r2SCAN+rVV10 predicts that one Cd atom on suspended single-layer 1T-TiS$_{2}$ with a closest-spaced pair of V_S, one per face (activated state for permeation through the membrane) (remark: the spin state depends on the k-mesh) has a Hirshfeld spin population of Cd, N↑ − N↓ of 0.01 μB and a net spin moment of 1.96 μB.